First-principles data

* Mg interfacial diffusion along the coincidence boundary between Cu(111) and 3C-SiC(111) terminated by Si, matched at 13:9 surface cells, rotated by 13.9°, SiC strained by -1.4% and -1.4%: PBEsol (remark: the same calculation in r2SCAN missed its lab check; an idealized interface) relative stability of substitutional Mg (energy above the lowest-energy Mg state there) 0.00 eV, energy of the Mg_Cu–V_Cu pair relative to the most stable Mg state there 0.89 eV